First-principles data

GGA-PBEsol gives CuF6GaLi2 (#12) an electron effective mass of 0.85 mₑ.
r²SCAN gives CdMg2O5Zn2 (#119) an electron effective mass of 0.27 mₑ.
TM gives In2N4ScY (#10) an electron effective mass of 0.23 mₑ.
HSE06+D3(BJ) predicts that SSe7SnZr3 (#156) has an electron effective mass of 0.44 mₑ.
GGA-PBEsol predicts that LiNaO6TeTi (#146) (remark: doubtful) has an electron effective mass of 0.89 mₑ.
r²SCAN gives Ag2BrH6IN2 (#6) an electron effective mass of 0.38 mₑ.
GGA-PBEsol predicts that HfLaO6Ta (#102) has an electron effective mass of 2.03 mₑ.
r²SCAN predicts that AlO8ScTa2 (#65) (remark: doubtful) has an electron effective mass of 1.09 mₑ.